Task: estimate the HSE06//r2SCAN+rVV10 result for the removal of one surface atom as GeH(g) on initially bare Si0.5Ge0.5(100), with buckled dimers (p(2×2)), after adsorbing 6.5 HCl per nm² (lateral cell area of 1.23 nm²) (remark: not checked against measurements; a rebuilt layer, which a real surface needn't reach; an upper bound; one random arrangement of the alloy).
Answer: removal energy (at the easiest site found, with any ligands taken from the surface) 4.42 eV

Q: What does RPBE//r2SCAN+rVV10 give for the removal of one surface atom as TiCl4(g) on hydroxylated (001) surface of anatase TiO$_{2}$, carrying 4.7 terminal OH per nm², with 6.2 HCl per nm² adsorbed (lateral cell area of 1.28 nm²) (remark: not checked against measurements; an upper bound)?
A: The removal energy (at the easiest site found, with any ligands taken from the surface) is 0.07 eV.

Task: estimate the rev-vdW-DF2//r2SCAN+rVV10 result for the removal of one surface atom as PdCl2(g) on bare Pd(110) following chlorine adsorption, 2.3 × 10¹⁴ cm⁻² Cl added (lateral cell area of 0.86 nm²) (remark: not checked against measurements; an upper bound; its electronic state is in doubt; r2SCAN+rVV10's magnetism here may be an artefact).
Answer: removal energy (at the easiest site found, with any ligands taken from the surface) 5.09 eV

Q: What does r2SCAN+rVV10 give for the removal of one surface atom as GeF4(g) on initially bare Ge(100), with buckled dimers (p(2×2)), after adsorbing 4.7 F per nm² (1.28 nm² cell) (remark: not checked against measurements; an upper bound)?
A: The removal energy (at the easiest site found, with any ligands taken from the surface) is 3.86 eV.

Task: estimate the rev-vdW-DF2//r2SCAN+rVV10 result for the removal of one surface atom as AlBr(g) on bare Al(110) following bromine adsorption, 6.7 × 10¹⁴ cm⁻² Br added (lateral cell area of 0.90 nm²) (remark: not checked against measurements; an upper bound).
Answer: removal energy (at the easiest site found, with any ligands taken from the surface) 2.08 eV

Q: What does rev-vdW-DF2//r2SCAN+rVV10 give for the removal of one surface atom as AlCl3(g) on HCl/α-Al$_{2}$O$_{3}$(0001) adsorption system (15.3 molecules nm⁻², initially clean surface) (lateral cell area of 1.37 nm²) (remark: not checked against measurements; a rebuilt layer, which a real surface needn't reach; an upper bound)?
A: The removal energy (at the easiest site found, with any ligands taken from the surface) is 0.82 eV.

Q: What does r2SCAN+rVV10 give for the removal of one surface atom as SiF4(g) on Cl-terminated Si(111) (one Cl per top Si atom) with 5.2 Cl per nm² replaced by F (lateral cell area of 1.15 nm²) (remark: not checked against measurements; an upper bound)?
A: The removal energy (at the easiest site found, with any ligands taken from the surface) is 4.87 eV.

Q: What does RPBE//r2SCAN+rVV10 give for the removal of one surface atom as Ni(g) on initially bare Ni(111), after adsorbing 19.2 Cl per nm² (0.62 nm² cell) (remark: not checked against measurements; a lower structure may exist; a rebuilt layer, which a real surface needn't reach; an upper bound; its electronic state is in doubt)?
A: The removal energy (at the easiest site found, with any ligands taken from the surface) is 3.66 eV.

Q: What does RPBE//r2SCAN+rVV10 give for the removal of one surface atom as Mo(g) on bare Mo(110) following hydrogen adsorption, 4.8 × 10¹⁴ cm⁻² H added (lateral cell area of 0.84 nm²) (remark: not checked against measurements; an upper bound)?
A: The removal energy (at the easiest site found, with any ligands taken from the surface) is 6.91 eV.

Q: What does r2SCAN+rVV10 give for the removal of one surface atom as CO2(g) on O/diamond(100), coverage 7.9 O nm⁻², adsorbed on the clean 2×1 reconstruction with symmetric dimers (lateral cell area of 1.01 nm²) (remark: not checked against measurements; a rebuilt layer, which a real surface needn't reach; an upper bound; its electronic state is in doubt; r2SCAN+rVV10's magnetism here may be an artefact)?
A: The removal energy (at the easiest site found, with any ligands taken from the surface) is 2.96 eV.

Q: What does rev-vdW-DF2//r2SCAN+rVV10 give for the removal of one surface atom as H2O(g) on reconstructed, initially bare β-Ga$_{2}$O$_{3}$(010) surface with 7.3 HF/nm² adsorbed (lateral cell area of 1.37 nm²) (remark: not checked against measurements; a rebuilt layer, which a real surface needn't reach; an upper bound)?
A: The removal energy (at the easiest site found, with any ligands taken from the surface) is 1.50 eV.

Task: estimate the rev-vdW-DF2//r2SCAN+rVV10 result for the removal of one surface atom as ZnF2(g) on rearranged form of amorphous InGaZnO4 with OH, after replacing 5.2 OH per nm² by F (1.16 nm² cell) (remark: not checked against measurements; an upper bound; one patch of a glass that a learned potential made).
Answer: removal energy (at the easiest site found, with any ligands taken from the surface) 3.91 eV